First-principles data

Compound  Space group  Functional  States at Fermi level with spin-orbit coupling [per eV per atom]
La5IrSb2  Pnma  r2SCAN+rVV10  0.71